Calculations on (0001)-oriented wurtzite Al$_{0.67}$Sc$_{0.33}$N between shorted (111)-oriented platinum electrodes (8 cation planes thick, ordered alloy with zigzag chains of the rarer cation, fcc Pt strained to fit the film, abrupt single-domain model, with Sc in place of all the outermost cations at its top interface, at the bottom electrode) with PBEsol with a finer k-mesh on r2SCAN+rVV10 geometries (remark: the same calculation in r2SCAN+rVV10 missed its lab check; a band edge may be pinned at the Fermi level; includes any change in the interface's bonding) yield an electron barrier change ΔΦ$_{n}$ upon polarization switching (away from the electrode minus toward it) of -0.14 eV.

Calculations on an orthorhombic (Pca2_1) Hf$_{0.5}$Zr$_{0.5}$O$_{2}$(001) ferroelectric capacitor with Mo(110) electrodes at zero bias (8 cation planes thick, ordered alloy, bcc Mo strained to fit the film, abrupt single-domain model, polarization counted from cubic fluorite, with 1 O removed for each outermost cation at its top interface, at the top electrode) with PBEsol on r2SCAN+rVV10 geometries (remark: the same calculation in r2SCAN+rVV10 missed its lab check; includes any change in the interface's bonding) yield an electron barrier change ΔΦ$_{n}$ upon polarization switching (away from the electrode minus toward it) of 0.73 eV.

With spin-polarized r2SCAN+rVV10 on geometries relaxed without spin, we obtain for an MFM capacitor at V = 0 (film: Pca21 ZrO$_{2}$ (001), both electrodes: TiN (111) with Ti termination) (8 cation planes thick, rock-salt TiN strained to fit the film, abrupt single-domain model, polarization counted from cubic fluorite, with 1/2 O removed and 1/2 F added for each outermost cation at its top interface, at the bottom electrode) (remark: the same calculation in r2SCAN+rVV10 missed its lab check; a band edge is near the Fermi level in r2SCAN+rVV10, so carriers may spill into the film; electrons in the film probably pin an interface's barrier; includes any change in the interface's bonding) an electron barrier change ΔΦ$_{n}$ upon polarization switching (away from the electrode minus toward it) of 0.61 eV.

With LDA on r2SCAN+rVV10 geometries, we obtain for an orthorhombic (Pca2_1) Hf$_{0.5}$Zr$_{0.5}$O$_{2}$(001) ferroelectric capacitor with W(110) electrodes at zero bias (8 cation planes thick, ordered alloy, bcc W strained to fit the film, abrupt single-domain model, polarization counted from cubic fluorite, with 1/2 O removed and 1/2 N added for each outermost cation at its top interface, at the top electrode) (remark: the same calculation in r2SCAN+rVV10 missed its lab check; includes any change in the interface's bonding) an electron barrier change ΔΦ$_{n}$ upon polarization switching (away from the electrode minus toward it) of 0.28 eV.

Calculations on an orthorhombic (Pca2_1) Hf$_{0.5}$Zr$_{0.5}$O$_{2}$(111) ferroelectric capacitor with Ru(0001) electrodes at zero bias (6 cation planes thick, ordered alloy, hcp Ru strained to fit the film, abrupt single-domain model, polarization counted from cubic fluorite, with Ta in place of the metal of the electrode's first plane at its top interface, at the top electrode) with LDA on r2SCAN+rVV10 geometries (remark: the same calculation in r2SCAN+rVV10 missed its lab check; an electrode reconstructed; includes any change in the interface's bonding) yield an electron barrier change ΔΦ$_{n}$ upon polarization switching (away from the electrode minus toward it) of 0.03 eV.

With RPBE on r2SCAN+rVV10 geometries, we obtain for a shorted capacitor of polar (Pca21) Hf0.5Zr0.5O2 (001) between TaC(110) electrodes (8 cation planes thick, ordered alloy, rock-salt TaC strained to fit the film, abrupt single-domain model, polarization counted from cubic fluorite) (remark: the same calculation in r2SCAN+rVV10 missed its lab check; includes any change in the interface's bonding) an electron barrier change ΔΦ$_{n}$ upon polarization switching (away from the electrode minus toward it) of 1.12 eV.

With RPBE on r2SCAN+rVV10 geometries, we obtain for an orthorhombic (Pca2_1) HfO$_{2}$(001) ferroelectric capacitor with W(110) electrodes at zero bias (t = 10 cation planes, W (bcc) strained to film, abrupt, single-domain, P relative to Fm-3m fluorite) (remark: the same calculation in r2SCAN+rVV10 missed its lab check; includes any change in the interface's bonding) an electron barrier change ΔΦ$_{n}$ upon polarization switching (away from the electrode minus toward it) of -0.45 eV.

With TASK on r2SCAN+rVV10 geometries, we obtain for a Pca2_1 Hf$_{0.5}$Zr$_{0.5}$O$_{2}$(111) ferroelectric capacitor with Ir(111) electrodes under short-circuit boundary conditions (6 cation planes thick, ordered alloy, fcc Ir strained to fit the film, abrupt single-domain model, polarization counted from cubic fluorite, with 1/2 O removed for each outermost cation at its top interface, at the bottom electrode) (remark: the same calculation in r2SCAN+rVV10 missed its lab check; includes any change in the interface's bonding) an electron barrier change ΔΦ$_{n}$ upon polarization switching (away from the electrode minus toward it) of -0.21 eV.

With RPBE on r2SCAN+rVV10 geometries, we obtain for an orthorhombic (Pca2_1) ZrO$_{2}$(001) ferroelectric capacitor with Mo(110) electrodes at zero bias (8 cation planes thick, bcc Mo strained to fit the film, abrupt single-domain model, polarization counted from cubic fluorite, with 1/2 O removed and 1/2 F added for each outermost cation at its top interface, at the bottom electrode) (remark: the same calculation in r2SCAN+rVV10 missed its lab check; includes any change in the interface's bonding) an electron barrier change ΔΦ$_{n}$ upon polarization switching (away from the electrode minus toward it) of 0.02 eV.

With PBEsol with a finer k-mesh on r2SCAN+rVV10 geometries, we obtain for a shorted capacitor of polar (Pca21) ZrO2 (001) between Si-ended CoSi2(001) electrodes (8 cation planes thick, fluorite-type CoSi2 strained to fit the film, abrupt single-domain model, polarization counted from cubic fluorite) (remark: the same calculation in r2SCAN+rVV10 missed its lab check; includes any change in the interface's bonding) an electron barrier change ΔΦ$_{n}$ upon polarization switching (away from the electrode minus toward it) of -0.08 eV.

With RPBE on r2SCAN+rVV10 geometries, we obtain for a shorted capacitor of polar (Pca21) Hf0.5Zr0.5O2 (111) between Rh(111) electrodes (6 cation planes thick, ordered alloy, fcc Rh strained to fit the film, abrupt single-domain model, polarization counted from cubic fluorite, with 1/2 O added for each outermost cation at its top interface, at the top electrode) (remark: the same calculation in r2SCAN+rVV10 missed its lab check; includes any change in the interface's bonding) an electron barrier change ΔΦ$_{n}$ upon polarization switching (away from the electrode minus toward it) of -0.18 eV.

With spin-polarized r2SCAN+rVV10 on geometries relaxed without spin, we obtain for an MFM capacitor at V = 0 (film: Pca21 Hf$_{0.5}$Zr$_{0.5}$O$_{2}$ (001), both electrodes: TiN (111) with Ti termination) (8 cation planes thick, ordered alloy, rock-salt TiN strained to fit the film, abrupt single-domain model, polarization counted from cubic fluorite, with 1/2 F added for each outermost cation at its top interface, at the bottom electrode) (remark: the same calculation in r2SCAN+rVV10 missed its lab check; sensitive to spin; includes any change in the interface's bonding) an electron barrier change ΔΦ$_{n}$ upon polarization switching (away from the electrode minus toward it) of 0.48 eV.

With RPBE on r2SCAN+rVV10 geometries, we obtain for a short-circuited TiN(111)/Al$_{0.67}$Sc$_{0.33}$N(0001)/TiN(111) capacitor with a wurtzite film and Ti-terminated electrodes (8 cation planes thick, ordered alloy with zigzag chains of the rarer cation, rock-salt TiN strained to fit the film, single domain, with Y in place of all the outermost cations at its top interface, at the bottom electrode) (remark: the same calculation in r2SCAN+rVV10 missed its lab check; the electrode is strained by up to 5.6%; an interface reacted; carriers spilled into the film in r2SCAN+rVV10, so barriers and fields reflect a pinned band edge, not the interface; includes any change in the interface's bonding) an electron barrier change ΔΦ$_{n}$ upon polarization switching (away from the electrode minus toward it) of -1.10 eV.

Calculations on a Pca2_1 Hf$_{0.5}$Zr$_{0.5}$O$_{2}$(001) ferroelectric capacitor with Ta(001) electrodes under short-circuit boundary conditions (sharp-interface monodomain model, 8 cation planes, ordered alloy supercell, Ta (bcc, Im-3m) strained to the film's in-plane cell, cubic fluorite reference for P) with LDA on r2SCAN+rVV10 geometries (remark: the same calculation in r2SCAN+rVV10 missed its lab check; includes any change in the interface's bonding) yield an electron barrier change ΔΦ$_{n}$ upon polarization switching (away from the electrode minus toward it) of 0.25 eV.

Calculations on an MFM capacitor at V = 0 (film: Pca21 Hf$_{0.5}$Zr$_{0.5}$O$_{2}$ (001), both electrodes: TiC (111) with Ti termination) (8 cation layers, ordered alloy, rock-salt TiC strained to match the film, abrupt interfaces, single domain, polarization referenced to cubic fluorite) with PBEsol on r2SCAN+rVV10 geometries (remark: the same calculation in r2SCAN+rVV10 missed its lab check; includes any change in the interface's bonding) yield an electron barrier change ΔΦ$_{n}$ upon polarization switching (away from the electrode minus toward it) of 0.42 eV.

Calculations on a shorted capacitor of tetragonal (P4mm) PbTiO3 (001) between Fe(001) electrodes (17 cation planes thick, ending in PbO, bcc Fe strained to fit the film, abrupt single-domain model) with PBEsol with a finer k-mesh on r2SCAN+rVV10 geometries (remark: the same calculation in r2SCAN+rVV10 missed its lab check; carriers spilled into the film in r2SCAN+rVV10, so barriers and fields reflect a pinned band edge, not the interface; electrons in the film probably pin an interface's barrier; includes any change in the interface's bonding) yield an electron barrier change ΔΦ$_{n}$ upon polarization switching (away from the electrode minus toward it) of 0.57 eV.

Calculations on a wurtzite-phase Zn$_{0.67}$Mg$_{0.33}$O (0001) layer between two grounded Ti-terminated TiB$_{2}$ (0001) contacts (8 cation monolayers, ordered supercell with zigzag chains of the less abundant cation, AlB$_{2}$-type TiB$_{2}$ strained to match the film in-plane, single-domain) with RPBE on r2SCAN+rVV10 geometries (remark: the same calculation in r2SCAN+rVV10 missed its lab check; the electrode is strained by up to 7.3%; an interface reacted; carriers spilled into the film in r2SCAN+rVV10, so barriers and fields reflect a pinned band edge, not the interface; includes any change in the interface's bonding) yield an electron barrier change ΔΦ$_{n}$ upon polarization switching (away from the electrode minus toward it) of -1.51 eV.